First-principles data

Within transition-state theory on r2SCAN+rVV10, the reaction Ti-O + CH3OH → Ti-OCH3 + H-O of one molecule with one Ti-O bond in TiO2 with an amorphous structure (bond selected as typical, Ti–O distance 1.95 Å, first shell of 6 O for the attacked Ti and 3 Ti for the leaving O, Ti–O–Ti angles involving the bond 107°, 135°) (remark: not checked against measurements; a learned potential made the glass; other bonds change too; the search is unsure in glasses with a metal; rough, as the saddle's unstable mode wasn't resolved; the attacked bond doesn't fully break; a higher saddle may lie on the way; no tunnelling or back reaction) is found to have a lg r at 400 °C (reaction frequency r per bond in s⁻¹, gas uptake equilibrated at 1 bar) of -26.5 and a lg r at 900 °C (reaction frequency r per bond in s⁻¹, gas uptake equilibrated at 1 bar) of -14.2. The band of the antisymmetric C-H stretch of CH3 bonded to Si (6 modes per cell) at the reacting site before the step O-SiMe3* + SiCl4 → O-SiCl3* + SiMe3Cl (earlier: SiMe3(NMe2) binds at O-H and loses NMe2 as HNMe2) on hydroxylated α-cristobalite SiO2(101) (single silanols, 4.9 OH/nm²) (lateral cell size 1.6 nm²) was studied in GGA-PBEsol (remark: such values missed their lab check in r2SCAN+rVV10), where its harmonic vibrational frequency (intensity-weighted average) equals 3036 1/cm. Within HSE06 hybrid DFT, missing oxygen atom in amorphous In-W oxide with an In-to-W atomic ratio of 14:1 (first shell of O site = 1 In, mean, n = 3 sites) (remark: a learned potential made the glass; not checked against measurements) is found to have a minimum activation energy for a single vacancy jump, charge state +2 of 0.72 eV. Within transition-state theory with Eckart tunneling on ωB97M-V//ωB97X-D3(BJ), the exchange reaction MoO2Br2(g) + SiCl(CH3)3(g) → MoO2BrCl(g) + SiBr(CH3)3(g) (remark: not checked against measurements) is found to have a common logarithm of the limiting high-pressure reaction probability per collision at 100 °C of -20.5, a common logarithm of the limiting high-pressure reaction probability per collision at 200 °C of -17.5, a common logarithm of the limiting high-pressure reaction probability per collision at 300 °C of -15.5 and a common logarithm of the limiting high-pressure reaction probability per collision at 400 °C of -14.1.